Calculated properties

Q: What does PET-OMAD-S+D3(BJ) (machine-learned potential) give for trigonal CdHg2SeTe2 (space group #156) (shear strain of +3.6% between the [1-100] and [11-20] directions)?
A: The strain energy per atom is 1.701 meV atom⁻¹ and the τ_shear is 0.510 GPa.

Q: What does DFT-PBE give for rhombohedral B6N5P (space group #146) ((0001) plane strained biaxially by -1.2%)?
A: The electron band mass is 0.41 m₀.

Q: What does MACE-MPA-0 (machine-learned potential) give for PbCdTe2 (space group C2/m) (-1% biaxial strain in the (001) plane)?
A: The strain energy per atom is 1.471 meV atom⁻¹ and the average in-plane stress (tensile positive) is -0.749 GPa.

Task: estimate the PET-OMat-S (machine-learned potential) result for orthorhombic Cd2NiH4 (space group #65) (remark: without LO-TO splitting).
Answer: highest phonon wavenumber at q = 0 (without LO–TO splitting) 1810 cm⁻¹

Q: What does DFT (r2SCAN) give for hexagonal La5In3 (space group #193) (remark: without LO-TO splitting)?
A: The highest phonon wavenumber at q = 0 (without LO–TO splitting) is 124 cm⁻¹.

Task: estimate the PET-MAD-S 1.6 (machine-learned potential) result for orthorhombic Ti2MoNbRu4 (space group #47).
Answer: lowest Γ-point phonon frequency excluding acoustic modes (imaginary reported as negative) -47.58 cm⁻¹

Task: estimate the DFT-PBE result for cubic ordered Mg0.75Zn0.25O (space group #215) (-1.5% biaxial (001) strain at constant perpendicular cell length).
Answer: lowest Γ-point phonon frequency excluding acoustic modes (imaginary reported as negative) 175.3 cm⁻¹, average electronic part of the relative permittivity 3.324, polarization-averaged long-wavelength refractive index 1.823 and optical anisotropy Δn (ne − no) -0.003

Task: estimate the MACE-MPA-0 (machine-learned potential) result for a sheet of Sb2Se2Te.
Answer: formation energy -0.2 eV per atom

Task: estimate the DFT-PBEsol result for trigonal ordered Sc0.5Al0.5N (space group #164) (shear strain of +3.6% between the [1-100] and [0001] directions).
Answer: calculated electronic band gap 0.2 eV

Q: What does DFT-PBE give for orthorhombic CsAuSe (space group #63)?
A: The longest Se–neighbour distance in the first coordination sphere is 2.453 Å.

Q: What does DFT-PBEsol give for cubic vanadium(IV) sulfide (VS2) (space group #205)?
A: The calculated electronic band gap is 0.0 eV.

Q: What does DFT-PBE give for Ag2InGaO4 (space group P-6m2)?
A: The elastic stiffness constant C33 is 328.0 GPa and the elastic stiffness constant C44 is 13.73 GPa.